Relaxed structures from a DFT study of interstitial O near the interface of Al2O3 on Ge(001)

They can include metastable forms and reference structures, such as a clean host or a free molecule. Learned potentials proposed many of the starting structures, and made any amorphous part.

A periodic cell (Al52Ge96H4O91, charge -2), relaxed in r2SCAN:
243
Lattice="11.3521 0 0 0 11.3521 0 0.9681 0.4424 29.8057" pbc="T T T"
Ge 7.574 1.435 0.392
Ge 4.459 4.23 0.417
Ge 6.478 8.482 0.415
Ge 2.388 2.045 0.667
Ge 1.012 6.483 0.804
Ge 10.418 4.886 0.874
Ge 9.774 9.624 0.867
Ge 5.941 2.767 1.787
Ge 0.261 2.967 1.853
Ge 3.058 5.659 1.934
Ge 8.509 6.072 1.931
Ge 8.714 0.05 2.101
Ge 0.104 8.319 2.146
Ge 3.712 10.713 2.209
Ge 5.483 8.917 2.612
Ge 7.396 4.272 3.256
Ge 4.626 1.326 3.388
Ge 10.265 1.503 3.363
Ge 1.707 4.206 3.442
Ge 1.688 9.842 3.382
Ge 4.391 6.976 3.542
Ge 10.061 6.989 3.616
Ge 7.406 10.005 3.65
Ge 3.158 2.778 4.789
Ge 8.776 2.859 4.787
Ge 5.961 5.585 4.81
Ge 0.31 11.374 4.777
Ge 0.31 5.642 4.889
Ge 2.991 8.437 4.943
Ge 6.015 0.106 5
Ge 8.809 8.525 4.994
Ge 4.508 9.944 6.245
Ge 1.723 1.415 6.253
Ge 4.537 4.217 6.262
Ge 10.203 4.245 6.253
Ge 7.315 7.084 6.285
Ge 10.249 9.994 6.298
Ge 7.441 1.499 6.367
Ge 1.631 7.051 6.395
Ge 0.28 2.848 7.67
Ge 5.965 2.883 7.739
Ge 3.131 5.646 7.71
Ge 8.801 5.693 7.672
Ge 0.252 8.546 7.747
Ge 5.921 8.543 7.686
Ge 3.128 11.359 7.69
Ge 8.848 11.403 7.741
Ge 4.544 1.437 9.133
Ge 1.692 4.262 9.13
Ge 7.402 4.305 9.121
Ge 4.525 7.122 9.103
Ge 1.7 9.971 9.111
Ge 7.374 9.966 9.11
Ge 10.253 1.467 9.15
Ge 10.175 7.12 9.151
Ge 8.812 2.887 10.543
Ge 5.993 5.752 10.493
Ge 3.103 8.55 10.504
Ge 11.685 11.411 10.536
Ge 3.086 2.829 10.551
Ge 11.645 5.72 10.555
Ge 8.768 8.557 10.564
Ge 6.002 11.415 10.56
Ge 4.558 4.316 11.832
Ge 4.505 9.994 11.891
Ge 10.221 10.038 11.903
Ge 7.434 1.491 12.019
Ge 10.247 4.27 11.971
Ge 7.338 7.142 11.993
Ge 1.692 7.197 11.979
Ge 1.686 1.44 12.05
Ge 5.941 2.981 13.321
Ge 3.178 5.717 13.26
Ge 8.831 5.715 13.342
Ge 5.868 8.61 13.331
Ge 11.628 8.703 13.366
Ge 3.152 11.362 13.419
Ge 8.95 11.455 13.43
Ge 11.554 2.805 13.485
Ge 7.346 10.049 14.625
Ge 4.658 1.44 14.748
Ge 1.804 4.268 14.653
Ge 10.194 7.25 14.698
Ge 7.452 4.276 14.792
Ge 4.469 7.153 14.767
Ge 1.639 10.11 14.935
Ge 10.123 1.576 15.169
Ge 11.771 5.839 15.85
Ge 6.462 0.462 16.01
Ge 6.267 6.027 15.996
Ge 8.572 8.546 16.033
Ge 3.122 2.764 16.113
Ge 2.789 8.332 16.161
Ge 7.949 2.442 16.394
Ge 0.58 0.42 16.578
O 7.471 7.215 16.691
O 1.489 7.043 16.838
H 11.06 5.148 17.027
O 1.782 1.897 17.112
O 6.396 3.136 17.388
O 9.124 9.482 17.376
H 5.942 11.482 17.395
O 3.601 9.108 17.471
O 3.594 3.546 17.651
O 5.77 5.849 17.726
O 8.725 2.324 18.09
O 11.727 10.997 18.106
O 6.5 9.161 18.19
Al 5.261 4.222 18.402
Al 6.616 7.349 18.537
Al 1.86 3.156 18.576
Al 1.003 6.763 18.594
Al 4.807 9.186 18.685
O 1.705 5.099 18.822
Al 7.077 2.442 19.006
O 11.43 3.073 18.997
Al 8.362 9.386 18.983
O 1.286 8.327 19.208
O 5.79 1.325 19.251
O 10.764 6.213 19.338
O 8.154 7.586 19.389
Al 11.717 9.785 19.401
Al 9.885 2.233 19.565
O 5.083 7.694 19.578
O 6.635 3.998 19.714
O 4.386 4.78 19.837
O 10.076 9.18 19.831
O 4.48 10.418 19.913
O 7.728 10.686 20.035
Al 11.227 4.591 20.053
O 2.515 3.03 20.227
Al 6.045 11.319 20.215
Al 2.734 4.948 20.342
Al 9.803 7.455 20.321
O 8.123 1.928 20.394
O 10.27 0.712 20.574
O 9.81 3.747 20.721
O 1.379 10.716 20.705
Al 5.667 4.448 21.135
O 2.99 6.604 21.075
Al 3.124 10.508 21.084
O 1.087 5.008 21.296
Al 4.559 7.53 21.278
Al 8.533 0.344 21.387
Al 11.631 0.46 21.666
Al 8.463 3.129 21.675
O 5.681 6.15 21.692
O 11.194 7.434 21.704
O 8.807 7.016 21.811
Al 2.765 2.4 21.862
Al 1.427 6.674 21.907
O 3.498 0.679 22.006
O 3.532 9.029 21.997
O 6.319 11.569 21.981
O 4.633 3.297 22.061
O 6.268 8.544 22.08
O 1.001 1.916 22.304
O 7.304 4.264 22.317
Al 7.102 7.011 22.264
O 8.849 1.678 22.636
O 8.519 10.351 22.678
Al 10.069 7.173 23.048
Al 4.963 0.652 23.058
Al 6.789 9.876 23.119
O 11.292 10.914 23.172
O 2.618 3.28 23.459
O 1.755 6.809 23.564
Al 4.334 3.484 23.809
Al 3.873 9.123 23.756
O 5.148 10.417 23.841
O 7.42 6.487 23.93
Al 0.926 2.752 24.015
Al 9.76 10.301 23.993
Al 7.138 4.637 24.078
O 10.438 5.847 24.194
O 10.012 8.506 24.191
O 4.871 1.862 24.326
O 4.465 7.633 24.313
Al 8.917 1.877 24.377
O 10.357 2.969 24.377
O 7.407 2.84 24.537
O 5.324 4.819 24.495
O 2.639 10.098 24.644
Al 1.072 10.951 24.572
Al 0.831 5.999 24.695
O 7.164 9.132 24.817
O 1.359 1.287 25.023
O 9.079 11.595 25.03
O 0.963 4.313 25.121
Al 9.981 4.471 25.346
Al 4.915 6.392 25.39
Al 7.68 7.485 25.375
O 8.212 4.798 25.631
O 11.296 10.071 25.614
Al 10.734 8.293 25.952
Al 5.254 1.542 26.082
O 12.048 7.047 26.11
O 6.646 0.452 26.191
Al 7.398 3.317 26.299
Al 6.523 10.046 26.262
O 6.346 6.892 26.421
O 9.081 7.626 26.428
Al 3.311 10.235 26.374
O 3.78 0.659 26.471
O 2.866 3.188 26.596
Al 2.183 1.536 26.69
O 8.725 2.263 26.692
O 3.783 5.994 26.683
O 5.779 3.041 26.815
Al 8.469 0.434 26.886
Al 0.986 3.951 26.905
O 2.784 8.593 26.93
O 4.955 9.636 26.912
O 10.543 4.155 26.981
O 8.07 10.012 27.192
Al 2.126 6.932 27.274
O 1.741 11.08 27.257
O 10.165 0.501 27.535
O 12.072 2.29 27.458
Al 11.33 10.576 27.456
Al 3.479 4.469 27.588
Al 10.289 2.373 27.695
O 10.745 8.915 27.68
O 1.804 5.2 27.819
Al 9.011 8.703 27.951
Al 6.352 6.815 28.224
Al 3.901 8.625 28.366
O 7.849 0.913 28.806
O 7.753 7.755 28.83
O 6.41 5.208 28.873
O 2.418 7.526 28.982
O 5.123 7.66 29.048
Al 2.116 11.162 29.035
H 7.412 11.409 29.106
O 2.601 1.432 29.238
O 3.989 3.979 29.241
H 11.086 5.064 29.212
O 3.535 10.154 29.231
O 11.821 10.671 29.348
O 9.786 2.744 29.359
O 6.518 10.252 29.452
Ge 5.068 11.427 29.503
O 9.229 9.452 29.77

A periodic cell (Al52Ge96H4O91, charge -2), relaxed in r2SCAN:
243
Lattice="11.3521 0 0 0 11.3521 0 0.9681 0.4424 29.8057" pbc="T T T"
Ge 5.715 8.338 0.113
Ge 4.406 4.219 0.494
Ge 7.529 1.587 0.656
Ge 2.308 2.02 0.661
Ge 1.036 6.505 0.841
Ge 9.749 9.66 0.789
Ge 10.431 4.92 0.891
Ge 0.245 2.986 1.869
Ge 8.543 6.153 1.925
Ge 6.027 2.993 1.984
Ge 3.041 5.677 2.012
Ge 8.758 0.067 2.116
Ge 0.118 8.415 2.068
Ge 3.893 10.899 2.11
Ge 5.498 8.937 2.467
Ge 1.743 9.949 3.228
Ge 4.722 1.451 3.442
Ge 10.263 1.535 3.388
Ge 7.468 4.455 3.386
Ge 1.706 4.199 3.469
Ge 4.413 7.056 3.542
Ge 10.127 7.064 3.588
Ge 7.421 10.002 3.576
Ge 0.368 0.079 4.74
Ge 3.183 2.815 4.828
Ge 8.805 2.913 4.82
Ge 0.329 5.685 4.879
Ge 5.984 5.716 4.872
Ge 3.014 8.558 4.878
Ge 6.062 0.106 4.984
Ge 8.829 8.56 4.965
Ge 4.53 9.999 6.246
Ge 1.742 1.453 6.27
Ge 4.562 4.286 6.266
Ge 10.231 4.303 6.271
Ge 1.657 7.136 6.336
Ge 7.353 7.17 6.327
Ge 10.277 10.046 6.254
Ge 7.468 1.526 6.359
Ge 0.305 2.9 7.677
Ge 5.986 2.92 7.725
Ge 3.148 5.727 7.686
Ge 8.822 5.74 7.687
Ge 0.264 8.592 7.717
Ge 5.945 8.615 7.704
Ge 3.15 11.402 7.698
Ge 8.886 11.444 7.729
Ge 4.566 1.482 9.132
Ge 10.277 1.51 9.147
Ge 1.718 4.325 9.117
Ge 7.423 4.335 9.117
Ge 4.55 7.172 9.099
Ge 10.203 7.167 9.147
Ge 1.717 10.002 9.098
Ge 7.405 10.025 9.115
Ge 3.107 2.879 10.539
Ge 8.829 2.918 10.543
Ge 6.011 5.784 10.483
Ge 3.117 8.585 10.501
Ge 0.353 11.445 10.525
Ge 11.665 5.761 10.553
Ge 8.787 8.595 10.56
Ge 6.024 11.462 10.563
Ge 4.578 4.352 11.829
Ge 4.523 10.027 11.883
Ge 10.243 10.071 11.896
Ge 1.705 1.476 12.034
Ge 7.453 1.526 12.024
Ge 10.265 4.303 11.964
Ge 1.712 7.228 11.98
Ge 7.357 7.172 11.985
Ge 5.955 3.011 13.319
Ge 3.193 5.743 13.261
Ge 8.845 5.742 13.337
Ge 5.88 8.632 13.322
Ge 11.642 8.73 13.362
Ge 3.165 11.391 13.408
Ge 8.967 11.477 13.425
Ge 11.569 2.83 13.474
Ge 1.818 4.285 14.649
Ge 7.364 10.064 14.615
Ge 4.672 1.463 14.737
Ge 10.208 7.274 14.693
Ge 7.466 4.298 14.789
Ge 4.485 7.175 14.767
Ge 1.657 10.128 14.927
Ge 10.141 1.592 15.157
Ge 11.78 5.855 15.841
Ge 6.473 0.475 15.993
Ge 6.278 6.039 15.996
Ge 8.578 8.555 16.031
Ge 3.13 2.772 16.107
Ge 2.795 8.341 16.159
Ge 7.966 2.451 16.369
Ge 0.588 0.422 16.57
O 7.484 7.22 16.688
O 1.5 7.048 16.836
H 11.06 5.164 17.014
O 1.789 1.896 17.102
O 6.395 3.145 17.378
O 9.123 9.486 17.38
H 5.962 11.496 17.381
O 3.595 9.11 17.479
O 3.597 3.545 17.649
O 5.781 5.849 17.727
O 8.726 2.323 18.063
O 11.725 10.992 18.094
O 6.492 9.147 18.19
Al 5.263 4.221 18.397
Al 6.615 7.344 18.545
Al 1.86 3.145 18.57
Al 1.006 6.758 18.593
Al 4.802 9.173 18.692
O 1.702 5.089 18.815
Al 7.069 2.424 18.974
O 11.43 3.056 18.985
Al 8.367 9.37 18.985
O 5.789 1.295 19.212
O 1.286 8.323 19.205
O 10.766 6.208 19.335
O 8.156 7.575 19.391
Al 11.714 9.779 19.394
Al 9.882 2.213 19.544
O 5.08 7.682 19.588
O 6.63 3.967 19.727
O 4.383 4.777 19.83
O 10.078 9.164 19.836
O 4.477 10.404 19.918
Al 11.219 4.578 20.034
O 7.722 10.661 20.032
O 2.511 3.015 20.223
Al 6.042 11.307 20.203
O 8.118 1.899 20.349
Al 2.728 4.93 20.337
Al 9.803 7.438 20.33
O 10.269 0.693 20.56
O 9.786 3.743 20.68
O 1.375 10.706 20.696
Al 5.649 4.435 21.136
O 2.977 6.581 21.084
Al 3.116 10.489 21.083
O 1.075 4.978 21.285
Al 4.547 7.51 21.286
Al 8.52 0.322 21.371
Al 8.424 3.13 21.609
Al 11.626 0.443 21.659
O 5.673 6.132 21.702
O 11.184 7.401 21.725
O 8.797 6.982 21.811
Al 2.745 2.388 21.864
Al 1.414 6.631 21.924
O 3.485 0.666 21.997
O 3.522 9.007 21.996
O 6.322 11.577 21.962
O 4.603 3.293 22.053
O 6.27 8.52 22.102
O 0.986 1.901 22.31
O 7.284 4.236 22.33
Al 7.095 6.984 22.284
O 8.839 1.686 22.573
O 8.512 10.338 22.689
Al 4.958 0.631 23.032
Al 10.048 7.127 23.063
Al 6.786 9.845 23.148
O 11.295 10.884 23.159
O 2.603 3.259 23.475
O 1.745 6.729 23.58
Al 4.322 3.463 23.804
Al 3.865 9.103 23.758
O 5.134 10.399 23.813
Al 0.918 2.722 24.037
O 7.436 6.459 23.95
Al 9.78 10.258 23.989
Al 7.134 4.607 24.098
O 10.411 5.805 24.215
O 9.977 8.461 24.206
O 4.871 1.839 24.299
Al 8.91 1.871 24.286
O 4.435 7.599 24.309
O 10.333 2.939 24.389
O 5.315 4.793 24.492
O 7.411 2.792 24.55
O 2.61 10.049 24.646
Al 1.057 10.927 24.581
Al 0.804 5.956 24.722
O 7.138 9.113 24.847
O 1.343 1.259 25.035
O 9.087 11.608 24.968
O 0.919 4.268 25.154
Al 9.96 4.431 25.378
Al 4.892 6.359 25.382
Al 7.708 7.482 25.392
O 11.238 10.071 25.601
O 8.184 4.74 25.664
Al 5.232 1.491 26.047
Al 10.711 8.267 25.992
O 12.037 7.016 26.124
O 6.628 0.396 26.196
Al 7.367 3.25 26.32
Al 6.497 9.992 26.345
O 3.762 0.618 26.441
O 6.336 6.857 26.398
Al 3.265 10.192 26.378
O 9.078 7.604 26.486
O 2.816 3.149 26.639
Al 2.158 1.492 26.733
O 3.804 5.963 26.724
Al 8.499 11.701 26.712
O 8.619 2.177 26.838
O 5.727 3 26.783
Al 0.934 3.89 26.939
O 4.891 9.539 26.862
O 10.486 4.095 27.019
O 2.711 8.574 26.999
O 8.119 9.985 27.152
O 1.738 11.05 27.25
Al 2.123 6.894 27.294
O 12 2.224 27.469
Al 11.326 10.574 27.498
O 10.077 0.44 27.576
Al 3.445 4.431 27.616
O 10.788 8.895 27.69
Al 10.213 2.311 27.772
O 1.768 5.163 27.812
Al 9.047 8.747 28.085
Al 6.376 6.732 28.158
Al 3.852 8.662 28.429
H 4.876 1.045 28.57
O 7.703 7.748 28.801
O 6.301 5.195 28.899
O 2.613 7.341 29.007
O 6.341 10.22 29.004
O 5.269 7.788 29.111
Al 2.168 11.14 29.057
O 2.594 1.45 29.167
H 11.1 5.068 29.235
O 3.955 3.954 29.29
O 11.829 10.761 29.331
O 7.298 1.281 29.387
O 9.736 2.685 29.434
O 3.426 10.046 29.383
Ge 5.753 11.769 29.626
O 9.319 9.431 29.77

A periodic cell (Al52Ge96H4O91, charge -1, net moment 1 μB), relaxed in r2SCAN:
243
Lattice="11.3521 0 0 0 11.3521 0 0.9681 0.4424 29.8057" pbc="T T T"
Ge 5.731 8.339 0.113
Ge 4.41 4.237 0.503
Ge 7.518 1.595 0.64
Ge 2.239 2.045 0.677
Ge 10.506 4.92 0.811
Ge 1.061 6.537 0.823
Ge 9.742 9.659 0.774
Ge 0.237 3.049 1.975
Ge 6.017 2.986 1.986
Ge 3.047 5.704 2.015
Ge 8.653 6.039 1.979
Ge 8.744 0.068 2.094
Ge 0.114 8.429 2.058
Ge 3.862 10.927 2.103
Ge 5.509 8.954 2.456
Ge 1.738 9.95 3.237
Ge 10.245 1.517 3.391
Ge 7.425 4.442 3.403
Ge 4.707 1.462 3.456
Ge 1.731 4.255 3.516
Ge 4.414 7.087 3.546
Ge 10.154 7.094 3.61
Ge 7.414 10.025 3.581
Ge 0.368 0.079 4.751
Ge 8.8 2.926 4.829
Ge 3.183 2.83 4.855
Ge 0.33 5.717 4.925
Ge 5.974 5.74 4.886
Ge 3.012 8.571 4.893
Ge 6.054 0.12 4.995
Ge 8.817 8.577 4.969
Ge 1.737 1.461 6.28
Ge 4.565 4.299 6.283
Ge 10.226 4.314 6.283
Ge 7.356 7.18 6.337
Ge 4.528 10.009 6.255
Ge 10.276 10.048 6.263
Ge 7.465 1.536 6.371
Ge 1.668 7.157 6.368
Ge 0.301 2.904 7.687
Ge 5.986 2.929 7.738
Ge 3.153 5.736 7.705
Ge 8.817 5.748 7.701
Ge 0.263 8.605 7.736
Ge 5.943 8.623 7.711
Ge 3.148 11.409 7.708
Ge 8.884 11.448 7.736
Ge 4.563 1.49 9.139
Ge 1.716 4.332 9.124
Ge 7.42 4.343 9.13
Ge 4.552 7.181 9.113
Ge 1.714 10.015 9.112
Ge 7.402 10.03 9.121
Ge 10.273 1.516 9.155
Ge 10.201 7.174 9.157
Ge 3.103 2.884 10.546
Ge 8.827 2.924 10.55
Ge 6.009 5.79 10.495
Ge 3.115 8.593 10.508
Ge 0.349 11.453 10.535
Ge 11.663 5.767 10.56
Ge 8.784 8.601 10.568
Ge 6.022 11.468 10.567
Ge 4.574 4.356 11.835
Ge 4.524 10.032 11.887
Ge 10.24 10.075 11.901
Ge 1.704 1.48 12.042
Ge 7.451 1.529 12.029
Ge 10.265 4.306 11.969
Ge 1.711 7.233 11.984
Ge 7.357 7.176 11.992
Ge 5.951 3.012 13.321
Ge 3.191 5.746 13.265
Ge 8.845 5.744 13.34
Ge 5.879 8.637 13.327
Ge 11.64 8.733 13.364
Ge 3.164 11.393 13.412
Ge 8.965 11.481 13.429
Ge 11.568 2.833 13.478
Ge 1.817 4.288 14.65
Ge 7.364 10.066 14.618
Ge 4.671 1.462 14.74
Ge 10.209 7.274 14.695
Ge 7.463 4.3 14.786
Ge 4.483 7.179 14.768
Ge 1.655 10.129 14.928
Ge 10.138 1.597 15.159
Ge 11.78 5.855 15.844
Ge 6.474 0.476 15.996
Ge 6.277 6.041 15.993
Ge 8.578 8.554 16.031
Ge 3.128 2.773 16.104
Ge 2.791 8.342 16.16
Ge 7.958 2.456 16.37
Ge 0.585 0.424 16.568
O 7.486 7.218 16.683
O 1.501 7.048 16.835
H 11.06 5.163 17.015
O 1.788 1.895 17.095
O 6.39 3.138 17.374
O 9.126 9.485 17.378
H 5.966 11.503 17.387
O 3.595 9.113 17.474
O 3.595 3.545 17.644
O 5.783 5.846 17.722
O 8.723 2.325 18.058
O 11.723 10.991 18.089
O 6.494 9.144 18.186
Al 5.26 4.219 18.392
Al 6.616 7.34 18.544
Al 1.858 3.144 18.566
Al 1.007 6.757 18.594
Al 4.803 9.17 18.686
O 1.699 5.087 18.813
Al 7.066 2.421 18.974
O 11.429 3.055 18.978
Al 8.366 9.367 18.983
O 5.784 1.296 19.221
O 1.288 8.323 19.203
O 10.767 6.208 19.335
O 8.155 7.572 19.39
Al 11.713 9.777 19.388
Al 9.883 2.216 19.535
O 5.079 7.677 19.581
O 6.631 3.967 19.722
O 4.382 4.775 19.825
O 10.077 9.163 19.835
O 4.476 10.399 19.913
Al 11.22 4.577 20.031
O 7.72 10.66 20.028
O 2.51 3.012 20.217
Al 6.039 11.302 20.203
O 8.118 1.894 20.344
Al 2.727 4.927 20.334
Al 9.802 7.437 20.329
O 10.27 0.691 20.549
O 9.786 3.74 20.675
O 1.374 10.703 20.69
Al 5.647 4.432 21.129
O 2.976 6.576 21.082
Al 3.113 10.483 21.074
O 1.075 4.973 21.285
Al 4.546 7.504 21.275
Al 8.537 0.318 21.353
Al 11.626 0.439 21.648
Al 8.423 3.127 21.601
O 5.672 6.127 21.7
O 11.184 7.397 21.726
O 8.796 6.98 21.814
Al 2.744 2.383 21.856
Al 1.414 6.627 21.922
O 3.477 0.659 21.996
O 4.6 3.29 22.044
O 3.522 9.001 21.99
O 6.307 11.55 21.969
O 6.262 8.515 22.1
O 0.981 1.898 22.302
O 7.285 4.228 22.33
Al 7.094 6.981 22.281
O 8.843 1.681 22.565
O 8.512 10.335 22.673
Al 4.945 0.618 23.034
Al 10.051 7.12 23.062
Al 6.778 9.855 23.124
O 11.288 10.874 23.147
O 2.602 3.252 23.469
O 1.743 6.729 23.58
Al 3.864 9.091 23.748
Al 4.322 3.461 23.79
O 5.128 10.392 23.828
Al 0.913 2.72 24.02
O 7.434 6.453 23.95
Al 9.77 10.25 23.971
Al 7.137 4.6 24.095
O 10.414 5.802 24.224
O 9.977 8.456 24.208
O 4.87 1.839 24.292
Al 8.912 1.865 24.275
O 4.43 7.596 24.323
O 10.334 2.936 24.393
O 5.318 4.784 24.491
O 7.413 2.782 24.554
O 2.608 10.041 24.637
Al 1.053 10.911 24.559
Al 0.808 5.949 24.721
O 7.144 9.116 24.832
O 1.336 1.247 25.013
O 9.092 11.601 24.962
O 0.931 4.26 25.155
Al 9.96 4.427 25.383
Al 4.903 6.35 25.378
Al 7.714 7.485 25.381
O 11.253 10.061 25.603
O 8.185 4.731 25.669
Al 5.232 1.492 26.034
Al 10.72 8.257 25.989
O 12.048 7 26.133
O 6.628 0.398 26.19
Al 7.366 3.242 26.319
Al 6.497 9.992 26.316
O 3.761 0.613 26.425
O 6.342 6.865 26.395
Al 3.27 10.186 26.36
O 9.08 7.6 26.486
O 2.826 3.129 26.642
Al 2.149 1.478 26.678
O 3.827 5.944 26.734
Al 8.501 11.695 26.702
O 8.617 2.171 26.848
O 5.719 3 26.787
Al 0.952 3.882 26.937
O 4.901 9.55 26.882
O 10.501 4.088 27.023
O 2.727 8.567 26.987
O 8.109 9.982 27.152
Al 2.15 6.879 27.285
O 1.746 11.05 27.25
O 12.011 2.211 27.463
Al 11.329 10.566 27.478
O 10.079 0.432 27.573
Al 3.478 4.401 27.615
O 10.788 8.89 27.689
Al 10.219 2.303 27.763
O 1.799 5.143 27.827
Al 6.375 6.74 28.15
Al 9.047 8.739 28.072
Al 3.876 8.678 28.408
H 4.842 1.017 28.536
O 7.711 7.737 28.809
O 6.269 5.198 28.888
O 2.64 7.346 28.996
O 6.366 10.239 29.032
O 5.282 7.801 29.115
Al 2.162 11.127 29.05
O 2.561 1.441 29.238
H 11.078 5.03 29.191
O 3.965 3.897 29.323
O 11.826 10.748 29.321
O 7.244 1.337 29.389
O 9.737 2.682 29.429
O 3.434 10.051 29.381
Ge 5.726 11.776 29.605
O 9.314 9.408 29.776
